DFT (r2SCAN) predicts that the Ge–C complex (Ge_Si–C_i) in Si (charge -1, Cs symmetry, local vibrational mode: the highest of 2) has a mode kinetic energy fraction on the defect C of 0.82, a kinetic energy fraction of the mode localized on a Si neighbor at 1.79 Å from the defect C of 0.09, a kinetic energy fraction of the mode localized on a Si neighbor at 1.80 Å from the defect C of 0.05, a kinetic energy fraction of the mode localized on a Si neighbor at 1.76 Å from the defect C of 0.04 and an angle of the mode eigenvector to a ⟨111⟩ axis at the defect's carbon atom of 14 °.
ωB97M-V/C-PCM//B3LYP-D4 gives the reaction of HF with Si(OH)3(OSiH3) in water to give SiH3(OH) and SiF(OH)3 (undissociated molecules at 1 mol/L in pure water, no explicit solvent) (remark: checked against only a few measurements) a reaction Gibbs energy ΔrG at 25 °C of -26.4 kJ/mol.
LAK on r2SCAN geometries gives a Ga atom (bonded to 4 O; 2.80 Å from the defect) at an O vacancy holding one H (charge -1; as H on metal; the missing O was bonded to 1 In and 2 Ga; nearest metals Ga at 1.8 Å, Ga at 2.0 Å, Ga at 2.8 Å, In at 3.0 Å and Zn at 3.3 Å) in amorphous multicomponent oxide with In, Ga and Zn cations in a mole ratio of 1:3:2 (remark: such values missed their lab check; a learned potential made the glass; metals trap two of the electrons, and in HSE06 such forms are almost never as stable as charge +1; includes a lasting rearrangement of the glass) a ⁷¹Ga QCC (C_Q) of -15.6 MHz.
B3LYP-D4/C-PCM with 12 explicit outer waters predicts that the neutral complex [Co(SO3)(H2O)5] in water (octahedral, quartet, ligand bound by 1 O; ligand, in any protonation state: sulfite) has an average distance between Co and the ligand's coordinating O of 2.178 angstrom, a mean Co–O(water) bond distance of 2.142 angstrom, a number of H-bonds donated to outer-shell waters of 7 and a total number of HBs accepted from the outer solvating waters of 8.
rev-vdW-DF2//r2SCAN+rVV10 gives the reaction O-SnMe3* + H2O → O-SnMe2(OH)* + CH4 (co-reactant's ligand exchange; following O-H* + SnMe4 → O-SnMe3* + CH4; the grafted Sn is bonded to one O of the surface) on amorphous InGaZnO4 surface with an OH density of 6.9 nm⁻² (1.16 nm² cell) (remark: not checked against measurements; one patch of a glass that a learned potential made) an adsorption energy prior to reaction, negative for binding of -0.65 eV, an E(separated products) − E(separated reactants) of -0.90 eV, a reaction energy from separated reactants to adsorbed products, before desorption of -1.00 eV and a product desorption energy of 0.10 eV.
ωB97X-D3(BJ) predicts that gaseous BMe(PH3)⁻ (doublet, anion of: methyl(phosphine)boron) has an interatomic distance d(B-C) of 1.617 angstrom, an interatomic distance d(B-P) of 1.833 angstrom and a C–B–P valence angle of 115 °.
DFT (r2SCAN) predicts that substitutional F on the O site in amorphous Ga-Zn-O (Ga:Zn = 2:1) (charge +1, as a fluoride ion, with F bonded to Ga at 1.85 Å, Zn at 2.23 Å) (remark: a learned potential made the glass) has a maximum harmonic wavenumber ν̃_max of the defect atoms, host held fixed of 491 cm^-1 and an AIM charge q(F) of that atom of -0.80 e.
ωB97X-D3(BJ) predicts that gaseous AsI (name: arsenic monoiodide) has a ZPE correction of 0.017 eV and a vibrational frequency (harmonic) of 280 cm^-1.
PBE0-D3(BJ)//ωB97X-D3(BJ) gives the gas-phase dissociative ionization e⁻ + MnMe(CO)2 → MnMe(CO) + CO⁺ + 2 e⁻ (remark: not checked against measurements; a structure keeps a stray imaginary mode) an Eth (thermochemical, 0 K) of 14.66 eV.
DFT (r2SCAN) gives a Ga atom (neighbours O at 1.87, 1.93, 2.02, 2.03, 2.05 and 2.24 Å; nearest metal In at 2.83 Å) in amorphous multicomponent oxide with In, Ga and Zn cations in a mole ratio of 2:1:1 (defect-free, quenched sample 1) (remark: not checked against measurements; a learned potential made the glass) a ΔEB(Ga 1s, initial state) with respect to the pristine-film Ga average of -0.12 eV.
r2SCAN + SOC + Boltzmann transport with a constant mean free path predicts that BiPb3Pt (P42/mnm) (r2SCAN structure) (remark: not checked against measurements; without dispersion, so weakly bound layers or chains may lie too far apart) has a three-axis-averaged transverse orbital Δρ/ρ(0) at Bℓ = 100 T nm (ℓ the mean free path) of 4.2 %, a three-axis-averaged transverse orbital Δρ/ρ(0) at Bℓ = 1000 T nm (ℓ the mean free path) of 84 %, an orbital contribution to the longitudinal magnetoresistance at Bλ = 100 T nm, averaged over x, y and z of 1.7 % and an orbital contribution to the longitudinal magnetoresistance at Bλ = 1000 T nm, averaged over x, y and z of 23 %.
HSE06 on r2SCAN+rVV10 geometries gives perovskite SrTiO3:La,Al (1 La_Sr + 1 Al_Ti per 4 f.u.) (lowest arrangement found, (001) film clamped to the lattice of SrVO3, space group P2) (remark: not checked against measurements; for one orientation of the dopants) a theoretical energy gap of 3.54 eV.
As measured, Ru (hexagonal close packed, P63/mmc) has a work function of 4.71 eV. RPBE on rescaled PBEsol geometries predicts that the (40-41) Ru surface (P63/mmc) (unreconstructed, terrace ending in a close pair of planes, vicinal to (10-10), second lowest-energy edge termination in PBEsol, whose least coordinated atom is Ru with 6 neighbours) (remark: not checked against measurements) has a vacuum work function of 4.37 eV.
scalar-relativistic r2SCAN predicts that the He–Ge pair (neutral atoms, isolated) (lowest electronic state found, classical scattering by the repulsive part of the potential, He striking Ge at rest, by laboratory energy) (remark: not checked against measurements) has a nuclear contribution to the stopping cross section at 106 eV of 14.0 eV Å², a nuclear contribution to the stopping cross section at 317 eV of 19.9 eV Å², a nuclear contribution to the stopping cross section at 1055 eV of 25.1 eV Å² and a nuclear contribution to the stopping cross section at 3165 eV of 27.3 eV Å².
r2SCAN+rVV10 predicts that a Cl atom (in Cl3Hf; bonded to Hf, and to Al of the surface; accepting an H bond from O; one of 2 alike) of the adsorbed product of the step O-H* + HfCl4 → O-HfCl3* + HCl on hydroxylated (1-102)-oriented α-Al2O3 slab with 4.1 singly coordinated and 4.1 bridging OH groups per nm² (coverage 0.82 per nm²) (remark: the product may have lower forms) has a r(Cl-Hf) of 2.50 angstrom, an adsorbate–surface Cl–Al bond length of 2.39 angstrom, a hydrogen-bond distance to the H of the donor O–H group of 2.49 angstrom and a Δz above the uppermost heavy atom of the adsorbate-free surface of 0.7 angstrom.
r2SCAN+rVV10 predicts that tetragonal P42/nmc Hf0.5Zr0.5O2 with Sr substituting 3.12% of the cation sites and charge-compensating vacancies on 1.56% of the O sites (clamped to the polar phase's (111) plane at -1% biaxial strain, in its own lowest orientation, one quasi-random Zr16Hf15SrO63 cell) (remark: the tetragonal cell is distorted, and is tetragonal only on average) has an effective CN of Sr of 6.9, an average bond length of Sr of 2.452 angstrom, an effective CN of Hf of 6.6, an average bond length of Hf of 2.127 angstrom, an effective CN of Zr of 6.6 and an average bond length of Zr of 2.146 angstrom.